Calculated properties

## α-In2Se3-type monolayer Ga2SSe2 (S-Ga-Se-Ga-Se, bottom to top), the polar form is the one with its fourfold metal below, in the reversed form with its fourfold metal above, on the polar form's lattice
DFT (LDA) results
remark: not checked against measurements; the gap closes away from the polar form, so it's sensitive to the k-mesh
E − E_polar: 32.00 meV per 5-atom cell

## an α-In2Se3-type monolayer of Al2SeTe2 (Te-Al-Se-Al-Te from the bottom), in a form with both metals fourfold, on the polar form's lattice
DFT (r2SCAN) results
remark: not checked against measurements
E − E_polar: 86.97 meV per 5-atom cell

## single quintuple layer of AlInS3 in the α-In2Se3 type with S-Al-S-In-S atomic sheets from the bottom, the polar form is the one with its fourfold metal below, in a form that is polar, but stacked as AbBaC, on its own relaxed lattice
r2SCAN+rVV10 results
remark: not checked against measurements
E − E_polar: -5.45 meV per 5-atom cell

## single quintuple layer of In2SSe2 in the α-In2Se3 type with Se-In-S-In-Se atomic sheets from the bottom, in a form with sixfold metals and the middle anion off-centre, on its own relaxed lattice
DFT (LDA) results
remark: not checked against measurements
E − E_polar: 3.09 meV per 5-atom cell

## single quintuple layer of AlInTe3 in the α-In2Se3 type with Te-Al-Te-In-Te atomic sheets from the bottom, the polar form is the one with its fourfold metal below, in a form with sixfold metals and the middle anion centred (AbCaB), on its own relaxed lattice
DFT (LDA) results
remark: not checked against measurements; the gap closes away from the polar form, so it's sensitive to the k-mesh
E − E_polar: -0.11 meV per 5-atom cell

## an α-In2Se3-type monolayer of GaInSe3 (Se-Ga-Se-In-Se from the bottom), the polar form is the one with its fourfold metal below, in a form with the polarity reversed, on its own relaxed lattice
DFT (PBEsol) results
remark: not checked against measurements
E − E_polar: 343.15 meV per 5-atom cell

## α-In2Se3-type monolayer of Ga2Se2Te (Se-Ga-Se-Ga-Te from the bottom), the polar form is the one with its fourfold metal below, in a form with sixfold metals and the middle anion centred (AbCaB), on the polar form's lattice
DFT (LDA) results
remark: not checked against measurements; rough, as the gap is nearly or fully closed; the gap closes away from the polar form, so it's sensitive to the k-mesh
E − E_polar: 331.40 meV per 5-atom cell

## GaInSeTe2 monolayer of the α-In2Se3 structure type, stacked Te-Ga-Se-In-Te upward from the bottom, the polar form is the one with its fourfold metal below, in the reversed form with its fourfold metal above, on the polar form's lattice
DFT (PBEsol) results
remark: not checked against measurements; the gap closes away from the polar form, so it's sensitive to the k-mesh
E − E_polar: 438.40 meV per 5-atom cell

## single quintuple layer of AlGaTe3 in the α-In2Se3 type with Te-Al-Te-Ga-Te atomic sheets from the bottom, the polar form is the one with its fourfold metal below, in a form with sixfold metals and the middle anion off-centre, on the polar form's lattice
DFT (PBEsol) results
remark: not checked against measurements; rough, as the gap is nearly or fully closed; the gap closes away from the polar form, so it's sensitive to the k-mesh; the polar form is unstable
E − E_polar: -107.77 meV per 5-atom cell

## α-In2Se3-type monolayer Ga2SeTe2 (Se-Ga-Te-Ga-Te, bottom to top), the polar form is the one with its fourfold metal below, in a form with the polarity reversed, on its own relaxed lattice
DFT (LDA) results
remark: not checked against measurements; rough, as the gap is nearly or fully closed; the gap closes away from the polar form, so it's sensitive to the k-mesh
E − E_polar: 57.94 meV per 5-atom cell

## single quintuple layer of In2SeTe2 in the α-In2Se3 type with Te-In-Se-In-Te atomic sheets from the bottom, in a form with sixfold metals and the middle anion centred (AbCaB), on the polar form's lattice
r2SCAN+rVV10 results
remark: not checked against measurements
E − E_polar: 341.90 meV per 5-atom cell

## In2Te3 (monolayer, structure type α-In2Se3), in a form with both metals fourfold, on the polar form's lattice
DFT (r2SCAN) results
remark: not checked against measurements
E − E_polar: 83.12 meV per 5-atom cell

## an α-In2Se3-type monolayer of Al2O3, second-lowest form kept from a search in a 3×1 cell, on the polar form's lattice, space group P1
r2SCAN+rVV10 results
remark: not checked against measurements; only roughly relaxed, and may have returned to the polar or another known form
E − E_polar: -25.00 meV per 5-atom cell
magnitude of the potential step across it: 0.04 V
thickness t between the top and bottom planes of atoms: 4.18 Å